First-principles data

Task: estimate the WC result for WRh3 (I4/mmm) (at 5 GPa).
Answer: density of states within about 0.2 eV of the Fermi level 1.032 states/eV per atom and mean Fermi velocity 3.302 10⁵ m/s

Task: estimate the GGA-PBEsol result for CaLa2InN (P4/mmm) (on the lattice of SrLa2InN).
Answer: density of states within about 0.2 eV of the Fermi level 0.514 states/eV per atom, resistivity times mean free path, ρλ (mean over directions) 31.13 10⁻¹⁶ Ω m², resistivity times mean free path, ρλ (in the basal plane) 30.29 10⁻¹⁶ Ω m² and resistivity times mean free path, ρλ (along c) 32.94 10⁻¹⁶ Ω m²

Q: What does LDA give for VNbW2C2 (Pm) (on the lattice of TaNbW2C2)?
A: The density of states within about 0.2 eV of the Fermi level is 0.470 states/eV per atom.

Task: estimate the WC result for Cu3AuZn4 (P4/mmm).
Answer: density of states within about 0.2 eV of the Fermi level 0.253 states/eV per atom

Q: What does LDA give for Pd2In3 (P-3m1) (+2.4% uniaxial strain along [0001], other dimensions held)?
A: The density of states within about 0.2 eV of the Fermi level is 0.313 states/eV per atom.

Task: estimate the HSE result for L12 TiRh3 (+3% uniaxial strain along [001], other dimensions held).
Answer: density of states within about 0.2 eV of the Fermi level 0.619 states/eV per atom, mean Fermi velocity 5.435 10⁵ m/s, energy relative to the unstrained cell 15.07 meV/atom and uniaxial stress, positive in tension 11.44 GPa

Task: estimate the LDA result for Hf2Mn3Ga (R-3m) (+1% biaxial strain in the (0001) plane).
Answer: density of states within about 0.2 eV of the Fermi level 1.049 states/eV per atom, energy relative to the unstrained cell 3.049 meV/atom and mean in-plane stress, positive in tension 3.748 GPa

Task: estimate the rMS-RPBEl result for Ba2Zn2SnAs (P-6m2) (on the lattice of Ba2Au2SnAs).
Answer: density of states within about 0.2 eV of the Fermi level 0.747 states/eV per atom

Task: estimate the optB86b-vdW result for MnCo3Ga4 (P4/mmm) (+3% uniaxial strain along [001]).
Answer: density of states within about 0.2 eV of the Fermi level 0.431 states/eV per atom, spin polarisation near the Fermi level -11.26 %, largest spin moment on one atom 2.440 μB, energy relative to the unstrained cell 2.364 meV/atom and uniaxial stress, positive in tension 2.277 GPa

Task: estimate the vdW-DF2 result for Mo2Ir (I4/mmm).
Answer: density of states within about 0.2 eV of the Fermi level 0.655 states/eV per atom, mean Fermi velocity 5.033 10⁵ m/s, Drude plasma energy (mean over directions) 5.852 eV, Drude plasma energy (in the basal plane) 6.153 eV, Drude plasma energy (along c) 5.198 eV and resistivity times mean free path, ρλ (mean over directions) 9.472 10⁻¹⁶ Ω m²

Task: estimate the HSE result for ordered W0.8Mo0.2 (Fmmm) (+2.4% uniaxial strain along [010], other dimensions held).
Answer: density of states within about 0.2 eV of the Fermi level 0.349 states/eV per atom, energy relative to the unstrained cell 13.52 meV/atom and uniaxial stress, positive in tension 11.36 GPa

Q: What does r²SCAN give for TiPtAg (I4mm) (on the lattice of TiNiAg)?
A: The density of states within about 0.2 eV of the Fermi level is 0.438 states/eV per atom and the mean Fermi velocity is 4.077 10⁵ m/s.

Q: What does SCAN+rVV10 give for CaPdAg4 (F-43m) (+1% biaxial strain in the (111) plane, other dimensions held)?
A: The density of states within about 0.2 eV of the Fermi level is 0.258 states/eV per atom, the energy relative to the unstrained cell is 2.180 meV/atom and the mean in-plane stress, positive in tension is 1.851 GPa.

Q: What does vdW-DF3-opt1 give for V3Au2 (I4/mmm)?
A: The density of states within about 0.2 eV of the Fermi level is 0.753 states/eV per atom.

Q: What does rVV10 give for TaS2 (tantalum disulfide) (R-3m)?
A: The density of states within about 0.2 eV of the Fermi level is 0.551 states/eV per atom and the mean Fermi velocity is 4.844 10⁵ m/s.

Task: estimate the r2SCAN+SOC result for L10 AuCu (-2% uniaxial strain along [100]).
Answer: density of states within about 0.2 eV of the Fermi level 0.255 states/eV per atom, mean Fermi velocity 10.81 10⁵ m/s and uniaxial stress, positive in tension -3.442 GPa